Calculated properties

Within r²SCAN-D4//PBE0-D3(BJ), the gas-phase reaction Zr(N(CH3)2)3Cp → ZrH(N(CH3)2)2Cp + CH3NCH2 (remark: not checked against measurements) is found to have a reaction enthalpy at 298 K of 183.6 kJ/mol. Within ωB97X-D3(BJ), gaseous BMe2(OH2) (name: aquadimethylboron) is found to have a B-C distance (center to ligand) of 1.583 Å, a B-O distance of 1.770 Å, a C-B-C angle of 123 degrees and a C-B-O angle of 104 degrees. Within ωB97M-V//r²SCAN+rVV10, the reaction MoF6 → MoF5* + F* (dissociative adsorption) on bare monoclinic HfO2(-111) (1.31 nm² cell) (remark: r2SCAN+rVV10 missed its lab check on barriers; a further reaction gives a lower product; a higher saddle may lie on the way; a lower path may exist; the saddle covers only a later part of the step) is found to have a reverse barrier of 0.05 eV. The band of the rock of CH3 bonded to Si (the higher in wavenumber of 2 such; 2 modes per cell) at the reacting site after the step O-H* + SiMe2(NMe2)2 → O-SiMe2(NMe2)* + HNMe2 on SiO2(101) (α-cristobalite, 4.9 single silanols/nm²) (1.6 nm² cell) was studied in r²SCAN+rVV10 (remark: such values missed their lab check in r2SCAN+rVV10; the product may have lower forms), where its harmonic wavenumber (intensity-weighted mean) equals 844 cm-1 and its harmonic wavenumber with D in place of H equals 742 cm-1. aqueous [NbOCl(OH)3(H2O)]⁻ (distorted octahedral, singlet) was studied in B3LYP-D4/C-PCM with no outer waters, where its highest harmonic wavenumber equals 3825 cm-1. CH3CCHCCH2(ads) → CH2CCHCCH2(ads) + H(ads) on Al-terminated RuAl(100) was studied in harmonic transition-state theory on RPBE//rev-vdW-DF2, where its log10 of the forward rate constant in s⁻¹ (200 °C) equals -3.2, its log10 of the forward rate constant in s⁻¹ (300 °C) equals -0.6, its log10 of the forward rate constant in s⁻¹ (400 °C) equals 1.3 and its log10 of the backward rate constant in s⁻¹ (300 °C, per site at unit coverages) equals 5.2. Within r²SCAN+rVV10, a free-standing (011) slab of polar orthorhombic (Pca21) Hf0.5Zr0.5O2 with 12 cation layers (polar axis c, Hf and Zr in alternate planes, with 3 H2O taken up on each face and 1 × (H⁺ taken off on the positive face and H⁺ added on the negative face) per 37 Å² cell) (remark: not checked against measurements) is found to have a mean bond length in cation layer 7 (counted from the polarization's positive face) of 2.140 Å, a mean bond length in cation layer 8 (counted from the polarization's positive face) of 2.139 Å, a mean bond length in cation layer 9 (counted from the polarization's positive face) of 2.139 Å, a mean bond length in cation layer 10 (counted from the polarization's positive face) of 2.140 Å, a mean bond length in cation layer 11 (counted from the polarization's positive face) of 2.139 Å and a mean bond length in cation layer 12 (counted from the polarization's positive face) of 2.117 Å. the aqueous cleavage of the Si-Ge bond of SiHF2-GeH3 (a cluster model of SiGe) by HF (3 further explicit waters, etchant at 1 mol/L, associative path) was studied in LC-ωPBE-D3(BJ)/SMD//B3LYP-D4 (remark: this method missed its lab check; the change with temperature is unreliable; ωB97M-V's barriers for Ge and SiGe are far above those from measured etch rates), where its log10 of the Eyring rate per bond in s⁻¹ (80 °C, 1 mol/L of etchant) equals -0.7. Within optB88-vdW//rev-vdW-DF2, tmeda adsorbed on Al/Ni-terminated NiAl(110) (tmeda: tetramethylethylenediamine) (remark: the same calculation in rev-vdW-DF2 missed its lab check on binding energies) is found to have a harmonic free energy of adsorption at 10 Pa (200 °C) of -0.07 eV, a harmonic free energy of adsorption at 10 Pa (300 °C) of 0.23 eV and a harmonic free energy of adsorption at 10 Pa (400 °C) of 0.53 eV. (tert-butyl)phosphine adsorbed on Si(100)-(2×1) with two H per dimer, one on each dimer atom (1.18 nm² cell) was studied in r²SCAN+rVV10, where its change in the cell's dipole moment on adsorption (positive if its positive end points outward) equals 0.23 e Å, its zero-point correction to the adsorption energy equals 0.02 eV and its harmonic entropy of adsorption (250 °C, 1 bar) equals -155 J/(mol K). Within one-shot HSE06 on r²SCAN+rVV10 orbitals and geometries, a free-standing (110) film of 6 cation layers cut from tetragonal (P42/nmc) ZrO2 (indexed on a 3.6 × 3.6 × 5.2 Å cell, with 1 × (O replaced by 2 Cl) on each face per 26 Å² cell) (remark: not checked against measurements; it may have no barrier to the lower form; only metastable; the k-mesh can miss a band edge) is found to have an electron affinity (from the bulk band edge, face with the higher vacuum level) of 3.95 eV and an electron affinity (from the bulk band edge, face with the lower vacuum level) of 3.93 eV. A Ga atom (bonded to 5 O; 2.33 Å from the defect) at an O vacancy (charge +2; the missing O was bonded to 2 Ga and 1 Zn; nearest metals Zn at 2.0 Å, Ga at 2.2 Å, Ga at 2.3 Å, Ga at 2.5 Å and Ga at 3.3 Å) in amorphous In-Ga-Zn-O (In:Ga:Zn = 2:1:1) was studied in HSE06 on r²SCAN geometries (remark: such values missed their lab check; a learned potential made the glass), where its quadrupole coupling C_Q of ⁷¹Ga equals -16.1 MHz.